Computed values

When LiY₆Al₃S₁₄ in P3 is calculated with Meep, on r2SCAN+rVV10 with the gap of HSE06, the efficiency of one zone of a flat lens at a wavelength of 532 nm is 68 %.

We ran Meep, on r2SCAN+rVV10 with the gap of HSE06 on ZnB2Se4 in Pc and found that its efficiency of one zone of a flat lens at a wavelength of 532 nm is 77 %.

We ran Meep, on r2SCAN with the gap of HSE06 on La₂ZrTiO₄N₂ in P2₁ and found that its efficiency of one zone of a flat lens at a wavelength of 532 nm is 68 %.

We ran Meep, on r2SCAN with the gap of HSE06 on TiS₂ in I4̄2d and found that its efficiency of one zone of a flat lens at a wavelength of 532 nm is 79 %.

We ran Meep, on r2SCAN with the gap of HSE06 on BaCa₂Te₃ in P3̄m1 and found that its efficiency of one zone of a flat lens at a wavelength of 532 nm is 68 %.